Compound & Space group & Case & Functional & Remark & A$_{iso}$(⁶⁹Ga) [MHz] & ⁶⁹Ga anisotropic hyperfine parameter b (A∥ = a + 2b) [MHz] \\
\hline
wurtzite GaN & P63mc & Mn on Ga's site next to interstitial Be, charge +1, spin 5/2, about Cs symmetry, nucleus: Ga with 4 N at 1.91 to 2.00 Å and 1 Be at 2.61 Å, 3.49 Å from the atom with the most spin, mean of 2 alike & PBEsol on HSE06 geometries & the isotropic part lacks core polarization & 9.64 & 0.70 \\